WMoSe4 (R3m), neutral Se vacancy (site 3 of 4), 24-atom cell, from the pure elements by optB86b-vdW (remark: doubtful: it includes the strain energy of another functional's geometry) → formation energy 3.06 eV
Y2NiCuC (P4/mmm), neutral antisite C on the Ni sublattice, 30-atom supercell, elemental reference states by r²SCAN → formation energy 1.77 eV
Ru5Ir6Co (Immm) by PBEsol → volume 13.4 Å³/atom
Cd4Zn2S5Te (P3m1), neutral Zn-site vacancy (next to 4 S), 36-atom supercell, elemental reference states by PBEsol → formation energy 3.57 eV
(001) ZrPtSi2 surface (Cmcm), 5.9 Å thick layer by r²SCAN → surface energy 1.64 J/m2
ordered Ta0.5Nb0.5SiP (P4mm), neutral P-site vacancy (next to 1 Nb, 4 P and 4 Ta), 24-site supercell by r²SCAN → density of states within about 0.4 eV of the Fermi level 0.242 states/eV per atom
TiPt6Sn (P4/mmm) by r2SCAN+SOC → density of states within about 0.4 eV of the Fermi level 0.399 states/eV per atom
ordered Hf0.5Ti1.5AlC (P3m1), neutral C interstitial, 32-site supercell by HSE06 → density of states within about 0.4 eV of the Fermi level 0.317 states/eV per atom
ordered SnPtS2.5Se1.5 (Pm), P substituting for S (site 2 of 5), 1/10 substitution by r2SCAN+D3(BJ)-ATM → net spin moment of the cell 1 μB, largest spin moment on one atom 0.332 μB
K2RbAg3O6 (P2/m) by HSE06 (remark: doubtful: the step to a band edge, which was taken from another method's bands, may not hold here) → calculated band gap 2.17 eV
(100) ZrTiAg surface (I4mm), 9.3 Å thick layer by HSE06 → calculated band gap 0.00 eV
Pd2Te3 (P-3m1) by HSE06 → calculated band gap 0.00 eV
Cs4AuBr3 (Cmmm), neutral Au-site vacancy, 32-atom supercell, elemental reference states by SOGGA (remark: doubtful: it includes the strain energy of another functional's geometry) → formation energy 0.18 eV
Ca9In4N (P-1), neutral N interstitial, 28-atom supercell, elemental reference states by HSE06 (remark: doubtful: it includes the strain energy of another functional's geometry) → formation energy -1.34 eV
Hf2N (P-3m1) by PBEsol → volume 15.2 Å³/atom
Ba4N2F (R-3m), C substituting for N, 1/8 substitution by r²SCAN → density of states within about 0.4 eV of the Fermi level 0.243 states/eV per atom
Cd3B2O6 (P-1), neutral O vacancy (site 3 of 6), 44-atom cell by HSE06 → calculated widest gap near the Fermi level 2.439 eV, calculated gap between filled and empty levels 2.439 eV
WMo2Al (Fm-3m), neutral Al-on-Mo antisite, 32-atom cell, from the pure elements by PBEsol → formation energy -0.12 eV
(11-20) IrPd5 surface (P-6m2), 6.8 Å thick layer by HSE06 (remark: doubtful: it includes the strain energy of another functional's geometry) → surface energy 1.62 J/m2
CaC12 (P6/mmm), 2D slab, number of layers: 1 by HSE06+D3(BJ) → calculated band gap 0.00 eV [measured: bulk CaC12 (simple cubic): band gap 0 eV (a metal, no gap)]
Mg3La3Ir2Au (P-62m) by r2SCAN+SOC → density of states within about 0.2 eV of the Fermi level 0.670 states/eV per atom
Bi2Pd (Fm-3m), neutral Pd-site vacancy, 24-site supercell by HSE06 → density of states within about 0.4 eV of the Fermi level 0.351 states/eV per atom
(001) Ta3Au2 surface (I4/mmm), 22.8 Å thick layer by PBEsol → work function 4.99 eV
La3AuGa3Ge2 (P-62m) by PBEsol → density of states within about 0.2 eV of the Fermi level 0.464 states/eV per atom, shear modulus (Hill average) 25.61 GPa, Young's modulus (Hill average) 68.88 GPa, elastic constant C11 87.58 GPa, elastic constant C12 70.92 GPa, elastic constant C13 52.66 GPa